DFT results

Compound & System & Theory & Remark & Result \\
\hline
hydroxyl-covered anatase TiO2(001) with a terminal OH density of 4.7 × 10¹⁴ cm⁻² & surface O atom (bonded to Ti, and to Ta of the adsorbate; accepting an H bond from O; 0.1 Å above the adsorbate-free surface's top heavy atom) beside the adsorbed product of the step O-H* + Ta(NMe2)5 → O-Ta(NMe2)4* + HNMe2, adsorption density 0.78 nm⁻² & HSE06 ΔSCF on r2SCAN+rVV10 geometries & its lab check passed, but had no case like this; the real surface's full reconstruction is left out; the product may have lower forms & O 1s BE (vs. E_vac of the adsorbate-free surface, one-point calibration to experiment) 535.50 eV; O 1s CLS relative to the substrate component -0.25 eV \\
hydroxylated m-HfO2(-111) with terminal and bridging OH coverages of 2.3 and 2.3 nm⁻² & surface O atom (bonded to H and 3 Hf; 1.1 Å below the adsorbate-free surface's top heavy atom) beside reacted PCl3 (split into Cl2P (on Hf and O) and Cl (on Hf)), adsorption density 0.76 nm⁻² & r2SCAN ΔSCF on r2SCAN+rVV10 geometries & its lab check passed, but had no case like this; other products may be lower & O 1s BE (vs. E_vac of the adsorbate-free surface, one-point calibration to experiment) 537.44 eV; O 1s CLS relative to the substrate component 2.24 eV; initial-state contribution to the O 1s core-level shift relative to the substrate peak 1.26 eV; final-state contribution to the O 1s core-level shift relative to the substrate peak 0.98 eV \\
OH/H2O-terminated GaN(0001) (3:1, one adsorbate on each top Ga atom) & surface O atom (bonded to H and Ga; accepting an H bond from O, donating an H bond to O; 0.1 Å below the adsorbate-free surface's top heavy atom; one of 2 alike) beside the adsorbed product of the step O-H* + ZnEt2 → O-ZnEt* + C2H6, adsorption density 0.95 nm⁻² & HSE06 ΔSCF on r2SCAN+rVV10 geometries & its lab check passed, but had no case like this; the slab has an unscreened polarization field; the surface is metastable, as it has a lower form; the slab's own field lowers the top's lines by roughly 0.2 eV against the substrate's; the product may have lower forms & O 1s BE (vs. E_vac of the adsorbate-free surface, one-point calibration to experiment) 536.44 eV \\
Ge(100)-(2×1) with every dimer capped by one OH and one H, the OH groups aligned on one side of the row & O atom (in O2; bonded to O, and to Ge of the surface; one of 2 alike) of reacted O2 (inserted into a surface Ge-Ge bond), adsorption density 0.78 nm⁻² & PBEsol ΔSCF on r2SCAN+rVV10 geometries & other products may be lower; less sure, as electrons probably drifted into a level that the hole pulls down & O 1s BE (vs. E_vac of the adsorbate-free surface, one-point calibration to experiment) 536.07 eV \\
α-cristobalite SiO2 (101) with silanol number α_OH = 4.9 nm⁻² (single silanols) & O atom (in C4H12NO3Si; bonded to O and Si) of the adsorbed product of the step O-SiH2(NHtBu)* + O3 → O-SiH(NHtBu)(OOOH)* (earlier: SiH2(NHtBu)2 binds at O-H and loses NHtBu as tBuNH2), adsorption density 0.61 nm⁻² & PBEsol ΔSCF on r2SCAN+rVV10 geometries & its lab check passed, but had no case like this; the product may have lower forms; less sure, as electrons probably drifted into a level that the hole pulls down & O 1s BE (vs. E_vac of the adsorbate-free surface, one-point calibration to experiment) 538.77 eV; O 1s CLS relative to the substrate component 0.83 eV \\
hydroxylated (111) surface of bixbyite-type In2O3 with a bridging OH coverage of 3.4 nm⁻² & O atom (bonded to H and C, and to In of the surface; donating an H bond to O) of intact adsorbed HCOOH, adsorption density 0.56 nm⁻² & PBEsol ΔSCF on r2SCAN+rVV10 geometries & at best metastable, as a reacted form is lower & O 1s BE (vs. E_vac of the adsorbate-free surface, one-point calibration to experiment) 536.52 eV; O 1s CLS relative to the substrate component 2.46 eV \\
amorphous Si3N4 with 4.3 F and 4.3 NH per nm² & O atom (bonded to 2 Si of the surface) of adsorbed atomic O, coverage 0.86 per nm² & PBEsol ΔSCF on r2SCAN+rVV10 geometries & its lab check passed, but had no case like this; one small patch, and a learned potential made the glass; the surface is metastable, as it has a lower form; a bond of the surface opens & O 1s BE (vs. E_vac of the adsorbate-free surface, one-point calibration to experiment) 537.29 eV \\
(100)-oriented Si0.5Ge0.5 with a bare surface (tilted dimers, p(2×2) superstructure) & O atom (bonded to 2 O) of intact adsorbed O3, adsorption density 0.82 nm⁻² & HSE06 ΔSCF on r2SCAN+rVV10 geometries & one random arrangement of the alloy; at best metastable, as a reacted form is lower; less sure, as electrons probably drifted into a level that the hole pulls down & O 1s BE (vs. E_vac of the adsorbate-free surface, one-point calibration to experiment) 538.07 eV \\
hydroxylated hexagonal La2O3(0001), with 10.0 OH per nm² & O atom (in HO2; bonded to O, and to 3 La of the surface) of the adsorbed product of the step OH* + H2O2 → OOH* + H2O, coverage 0.83 per nm² & r2SCAN ΔSCF on r2SCAN+rVV10 geometries & its lab check passed, but had no case like this; one of several forms of this termination; the surface is metastable, as it has a lower form; the product may have lower forms; a little less sure, as it converged slowly & O 1s BE (vs. E_vac of the adsorbate-free surface, one-point calibration to experiment) 535.20 eV \\
amorphous HfO2 between W(110) electrodes with 6.2 more O per nm² & O atom (bonded to 2 W at 2.14 to 2.15 Å and 2 Hf at 2.26 to 2.40 Å; 3.1 Å from the defect's centre; 1.5 Å into the amorphous HfO2 from the electrode's outer plane) at N on O's site (1.3 Å outside the electrode's outer plane) in a stack & PBEsol ΔSCF on r2SCAN geometries & atoms' shifts narrowly missed their lab check; one small model of the interface; the stack has a lower, rebuilt form; the oxide's binding energies are probably too high & O 1s XPS peak position in binding energy (E_F = 0, calibrated to one measured peak) 531.10 eV \\
m-HfO2(010) between Pt(111) electrodes & added O atom (bonded to 1 Pt at 2.00 Å and 2 Hf at 2.06 to 2.07 Å; 1.9 Å into the monoclinic HfO2(010) from the electrode's outer plane) at interstitial O (1.9 Å into the monoclinic HfO2(010) from the electrode's outer plane) in a stack & PBEsol ΔSCF on r2SCAN geometries & atoms' shifts narrowly missed their lab check; one small model of the interface; the oxide's binding energies are probably too high & O 1s XPS peak position in binding energy (E_F = 0, calibrated to one measured peak) 529.65 eV \\
amorphous Al2O3 with 7.2 OH per nm² & surface O atom (bonded to H and 2 Al; donating an H bond to O; 2.5 Å below the adsorbate-free surface's top heavy atom) beside the adsorbed product of the step O-H* + Si2Cl6 → O-Si(SiCl3)Cl2* + HCl (SiCl3 = trichlorosilyl), coverage 0.90 per nm² & r2SCAN ΔSCF on r2SCAN+rVV10 geometries & its lab check passed, but had no case like this; one small patch, and a learned potential made the glass; the surface is metastable, as it has a lower form; the product may have lower forms & O 1s BE (vs. E_vac of the adsorbate-free surface, one-point calibration to experiment) 537.66 eV; O 1s CLS relative to the substrate component 1.63 eV; initial-state contribution to the O 1s core-level shift relative to the substrate peak 1.24 eV; final-state contribution to the O 1s core-level shift relative to the substrate peak 0.39 eV \\
pristine MgO(100) & O atom (bonded to C; O-C 1.14 Å; one of 2 alike) of intact adsorbed Mo(CO)6, adsorption density 0.71 nm⁻² & PBEsol ΔSCF on r2SCAN+rVV10 geometries & its lab check passed, but had no case like this; a bond of the surface opens & O 1s BE (vs. E_vac of the adsorbate-free surface, one-point calibration to experiment) 537.96 eV; O 1s CLS relative to the substrate component 3.92 eV \\
pristine Cu2O(111) & surface O atom (bonded to 3 Cu, and to Si of the adsorbate; 0.2 Å above the adsorbate-free surface's top heavy atom) beside reacted Si2Cl6 (split into Cl4Si2 (on Cu and O) and 2 × Cl (on Cu)), adsorption density 0.81 nm⁻² & HSE06 ΔSCF on r2SCAN+rVV10 geometries & its lab check passed, but had no case like this; another termination may be more stable; the surface is metastable, as it has a lower form; other products may be lower & O 1s BE (vs. E_vac of the adsorbate-free surface, one-point calibration to experiment) 536.61 eV; O 1s CLS relative to the substrate component 0.93 eV \\
AlN (0001) face with adsorbed fluorine (F/top-layer Al atomic ratio = 0.75) & O atom (bonded to H and C, and to Al of the surface; donating an H bond to F) of intact adsorbed EtOH, adsorption density 1.00 nm⁻² & HSE06 ΔSCF on r2SCAN+rVV10 geometries & its lab check passed, but had no case like this; the slab has an unscreened polarization field; the slab's own field lowers the top's lines by roughly 0.55 eV against the substrate's; a bond of the surface opens & O 1s BE (vs. E_vac of the adsorbate-free surface, one-point calibration to experiment) 539.85 eV \\
hydroxylated wurtzite ZnO(0001) with a bridging OH density of 5.6 × 10¹⁴ cm⁻² & surface O atom (bonded to H and 2 Zn; donating an H bond to O; 0.1 Å above the adsorbate-free surface's top heavy atom) beside intact adsorbed C2H4, adsorption density 0.92 nm⁻² & r2SCAN ΔSCF on r2SCAN+rVV10 geometries & the slab has an unscreened polarization field; the slab's own field lowers the top's lines by roughly 0.2 eV against the substrate's; a bond of the surface opens & O 1s BE (vs. E_vac of the adsorbate-free surface, one-point calibration to experiment) 533.84 eV; O 1s CLS relative to the substrate component 0.56 eV; initial-state contribution to the O 1s core-level shift relative to the substrate peak -0.36 eV \\
a-HfO2/a-SiO2 MIM structure (TiN(001) electrodes, added O dose of 1.7 × 10¹⁴ atoms/cm²) & added O atom (bonded to 5 Ti at 2.08 to 2.24 Å; in the electrode's outer plane against the amorphous HfO2) at O on N's site (in the electrode's outer plane against the amorphous HfO2) in a stack & LAK ΔSCF on r2SCAN geometries & atoms' shifts narrowly missed their lab check; one small model of the interface; the stack has a lower, rebuilt form; the oxide's binding energies are probably too high & O 1s XPS peak position in binding energy (E_F = 0, calibrated to one measured peak) 530.78 eV \\
amorphous Ta2O5 with 4.7 OH per nm² & surface O atom (bonded to H and Ta, and to Al of the adsorbate; 1.0 Å below the adsorbate-free surface's top heavy atom) beside the adsorbed product of the step O-AlMe(OiPr)* + H2O → O-Al(OH)(OiPr)* + CH4 (earlier: AlMe2(OiPr) monomer binds at O-H and loses Me as CH4), coverage 0.79 per nm² & PBEsol ΔSCF on r2SCAN+rVV10 geometries & its lab check passed, but had no case like this; one small patch, and a learned potential made the glass; the surface is metastable, as it has a lower form; the product may have lower forms & O 1s BE (vs. E_vac of the adsorbate-free surface, one-point calibration to experiment) 536.99 eV; O 1s CLS relative to the substrate component 1.65 eV \\
pristine (001) facet of m-ZrO2 & O atom (in CH3O; bonded to C, and to 2 Zr of the surface) of reacted MeOH (split into CH3O (on Zr) and H (on O)), adsorption density 0.93 nm⁻² & r2SCAN ΔSCF on r2SCAN+rVV10 geometries & its lab check passed, but had no case like this; the surface is metastable, as it has a lower form; other products may be lower & O 1s BE (vs. E_vac of the adsorbate-free surface, one-point calibration to experiment) 536.93 eV; O 1s CLS relative to the substrate component 1.25 eV; initial-state contribution to the O 1s core-level shift relative to the substrate peak 0.39 eV; final-state contribution to the O 1s core-level shift relative to the substrate peak 0.86 eV \\
adsorbate-free β-Ga2O3(010) & surface O atom (bonded to 2 Ga, and to Si of the adsorbate; 0.1 Å above the adsorbate-free surface's top heavy atom; O-Ga 1.87 to 2.11 Å, O-adsorbate Si 1.64 Å) beside reacted SiH(NMe2)3 (split into C4H12N2Si (on Ga and O), H (on Ga) and C2H6N (on Ga)), adsorption density 0.73 nm⁻² & HSE06 ΔSCF on r2SCAN+rVV10 geometries & its lab check passed, but had no case like this; the surface is metastable, as it has a lower form; other products may be lower & O 1s BE (vs. E_vac of the adsorbate-free surface, one-point calibration to experiment) 537.73 eV; O 1s CLS relative to the substrate component 1.44 eV \\
amorphous Si2N2O with 1.7 NH2, 3.4 OH and 3.4 NH per nm² & surface O atom (bonded to H and Si, and to Hf of the adsorbate; donating an H bond to O; 1.1 Å below the adsorbate-free surface's top heavy atom) beside intact adsorbed Hf(NMe2)4, coverage 0.85 per nm² & PBEsol ΔSCF on r2SCAN+rVV10 geometries & its lab check passed, but had no case like this; one small patch, and a learned potential made the glass; the surface is metastable, as it has a lower form & O 1s BE (vs. E_vac of the adsorbate-free surface, one-point calibration to experiment) 537.09 eV; O 1s CLS relative to the substrate component 0.74 eV \\
pristine ruthenium (0001) substrate & O atom (in CO; bonded to C) of the adsorbed product of the step W(CO)6 → W(CO)5* + CO*, adsorption density 0.99 nm⁻² & RPBE ΔSCF on r2SCAN+rVV10 geometries & its lab check passed, but had no case like this; the product may have lower forms & BE(O 1s) relative to the Fermi edge with single-line experimental calibration 531.69 eV \\
pristine InP(110) & O atom (bonded to O, and to P of the surface) of intact adsorbed O2, adsorption density 0.68 nm⁻² & PBEsol ΔSCF on r2SCAN+rVV10 geometries & its lab check passed, but had no case like this; a bond of the surface opens; less sure, as electrons probably drifted into a level that the hole pulls down & O 1s BE (vs. E_vac of the adsorbate-free surface, one-point calibration to experiment) 537.00 eV \\
pristine molybdenum (110) substrate & O atom (in C11H10Co2O5; bonded to C, and to Mo of the surface; one of 2 alike) of the adsorbed product of the step CCTBA → CO* + C11H10Co2O5* (CCTBA dissociates at its Co-C bond), adsorption density 0.89 nm⁻² & RPBE ΔSCF on r2SCAN+rVV10 geometries & its lab check passed, but had no case like this; the product may have lower forms & BE(O 1s) relative to the Fermi edge with single-line experimental calibration 530.91 eV \\
pristine palladium (111) substrate & O atom (bonded to Ru) of intact adsorbed RuO4, adsorption density 0.95 nm⁻² & PBEsol ΔSCF on r2SCAN+rVV10 geometries & its lab check passed, but had no case like this; a charge-transfer final state, so the main line may lie higher & BE(O 1s) relative to the Fermi edge with single-line experimental calibration 529.26 eV \\
amorphous InGaZnO4 with 6.9 OH per nm² & surface O atom (bonded to Zn and Ga, and to Zr of the adsorbate; 0.5 Å below the adsorbate-free surface's top heavy atom) beside the adsorbed product of the step O-Zr(C5H5)(NMe2)2* + H2O → O-Zr(C5H5)(NMe2)(OH)* + HNMe2 (earlier: ZrCp(NMe2)3 binds at O-H and loses NMe2 as HNMe2), coverage 0.86 per nm² & r2SCAN ΔSCF on r2SCAN+rVV10 geometries & its lab check passed, but had no case like this; one small patch, and a learned potential made the glass; the surface is metastable, as it has a lower form; the product may have lower forms & O 1s BE (vs. E_vac of the adsorbate-free surface, one-point calibration to experiment) 534.54 eV; O 1s CLS relative to the substrate component -0.01 eV; initial-state contribution to the O 1s core-level shift relative to the substrate peak -0.29 eV; final-state contribution to the O 1s core-level shift relative to the substrate peak 0.28 eV \\